With r2SCAN, we obtain for LaYPdPt (Amm2) a field gradient Vzz (Pd) of 7.77 ×10²¹ V/m², a field gradient's asymmetry (Pd) of 0.40, a quadrupole coupling size (Pd) of 124 MHz and a highest NQR line (Pd) of 36.1 MHz.

With r2SCAN, we obtain for Sc8Fe2Ag (Imm2) a field gradient Vzz (Fe) of -6.40 ×10²¹ V/m², a field gradient's asymmetry (Fe) of 0.30, a field gradient Vzz (Ag) of -6.28 ×10²¹ V/m² and a field gradient's asymmetry (Ag) of 0.15.

With r2SCAN, we obtain for 1:2 ordered perovskite Ba3ZnTa2O9 a field gradient Vzz (Zn) of -0.49 ×10²¹ V/m², a field gradient's asymmetry (Zn) of 0.00, a quadrupole coupling size (Zn) of 1.43 MHz, a highest NQR line (Zn) of 0.430 MHz, a field gradient Vzz (Ta) of 3.00 ×10²¹ V/m² and a field gradient's asymmetry (Ta) of 0.00.

Calculations on Ta2Pd (Fmmm) with r2SCAN yield a field gradient Vzz (Ta) of 5.88 ×10²¹ V/m², a field gradient's asymmetry (Ta) of 0.14, a quadrupole coupling size (Ta) of 451 MHz, a highest NQR line (Ta) of 96.4 MHz, a field gradient Vzz (Pd) of 2.63 ×10²¹ V/m² and a field gradient's asymmetry (Pd) of 0.36.

With r2SCAN, we obtain for RbNaNiP2 (Cmcm) a field gradient Vzz (Rb) of -3.85 ×10²¹ V/m², a field gradient's asymmetry (Rb) of 0.15, a quadrupole coupling size (Rb) of 12.4 MHz, a highest NQR line (Rb) of 6.23 MHz, a field gradient Vzz (Na) of -0.56 ×10²¹ V/m² and a field gradient's asymmetry (Na) of 0.34.

Calculations on BaMgAl (C2/m) with r2SCAN yield a field gradient Vzz (Ba) of 4.81 ×10²¹ V/m², a field gradient's asymmetry (Ba) of 0.86, a quadrupole coupling size (Ba) of 27.4 MHz, a highest NQR line (Ba) of 15.3 MHz, a field gradient Vzz (Mg) of 0.71 ×10²¹ V/m² and a field gradient's asymmetry (Mg) of 0.98.

Calculations on BaSrAg2In2 (P-3m1) with r2SCAN yield a field gradient Vzz (In) of 13.5 ×10²¹ V/m², a field gradient's asymmetry (In) of 0.00, a quadrupole coupling size (In) of 252 MHz and a highest NQR line (In) of 42.1 MHz.

With r2SCAN, we obtain for BaC2 (C2/c) a field gradient Vzz (Ba) of 3.94 ×10²¹ V/m², a field gradient's asymmetry (Ba) of 0.58, a quadrupole coupling size (Ba) of 22.5 MHz, a highest NQR line (Ba) of 11.9 MHz, a field gradient Vzz (C) of -6.80 ×10²¹ V/m² and a field gradient's asymmetry (C) of 0.02.

With r2SCAN+rVV10, we obtain for C12H18CuN4O4 (P2_1) a field gradient Vzz (Cu) of -11.1 ×10²¹ V/m², a field gradient's asymmetry (Cu) of 0.21, a quadrupole coupling size (Cu) of 59.0 MHz and a highest NQR line (Cu) of 29.7 MHz.

With r2SCAN, we obtain for SrLa5N6 (C2/m) a field gradient Vzz (Sr) of 1.12 ×10²¹ V/m², a field gradient's asymmetry (Sr) of 0.32, a quadrupole coupling size (Sr) of 8.26 MHz and a highest NQR line (Sr) of 1.37 MHz.

Calculations on HoFe2B2 (I4/mmm) with r2SCAN yield a field gradient Vzz (Fe) of -1.23 ×10²¹ V/m², a field gradient's asymmetry (Fe) of 0.00, a field gradient Vzz (B) of 0.63 ×10²¹ V/m², a field gradient's asymmetry (B) of 0.00, a quadrupole coupling size (B) of 0.619 MHz and a highest NQR line (B) of 0.309 MHz.

Calculations on Pb3TeO6 (R-3) with r2SCAN yield a field gradient Vzz (Pb) of -13.5 ×10²¹ V/m² and a field gradient's asymmetry (Pb) of 0.69.

Calculations on BaLaMg2 (Pmm2) with r2SCAN yield a field gradient Vzz (Ba) of 7.49 ×10²¹ V/m², a field gradient's asymmetry (Ba) of 0.45, a quadrupole coupling size (Ba) of 42.8 MHz, a highest NQR line (Ba) of 22.1 MHz, a field gradient Vzz (La) of 1.67 ×10²¹ V/m² and a field gradient's asymmetry (La) of 0.54.

With r2SCAN, we obtain for Ba2CmO4 (Pbam) a field gradient Vzz (Ba) of -12.6 ×10²¹ V/m², a field gradient's asymmetry (Ba) of 0.65, a quadrupole coupling size (Ba) of 72.0 MHz and a highest NQR line (Ba) of 38.4 MHz.

Calculations on RbLaIn2Cl6 (R3) with r2SCAN+rVV10 yield a field gradient Vzz (Rb) of 3.80 ×10²¹ V/m², a field gradient's asymmetry (Rb) of 0.00, a quadrupole coupling size (Rb) of 12.3 MHz, a highest NQR line (Rb) of 6.13 MHz, a field gradient Vzz (La) of 4.12 ×10²¹ V/m² and a field gradient's asymmetry (La) of 0.00.

Calculations on CoNi2Ga4 (I4/mmm) with r2SCAN yield a field gradient Vzz (Co) of -4.52 ×10²¹ V/m², a field gradient's asymmetry (Co) of 0.00, a quadrupole coupling size (Co) of 45.9 MHz, a highest NQR line (Co) of 9.83 MHz, a field gradient Vzz (Ni) of 0.77 ×10²¹ V/m² and a field gradient's asymmetry (Ni) of 0.87.